{"compound": "bare (111)-oriented rhodium surface", "system": "surface Rh atom (bonded to 9 Rh, and to O of the adsorbate; 0.1 Å above the adsorbate-free surface's top heavy atom; one of 2 alike) beside the adsorbed product of the step OMe* → H2C=O* + H* (earlier: OMe is adsorbed alone), at a coverage of 1.01/nm²", "method": "RPBE ΔSCF on r2SCAN+rVV10 geometries", "remark": "the product may have lower forms", "E_B(Rh 3d5/2) (E_F = 0, calibrated to one experimental line) [eV]": 307.01, "rhodium 3d5/2 core-electron binding energy shift (ΔCEBE) from the same level in the substrate [eV]": -0.21}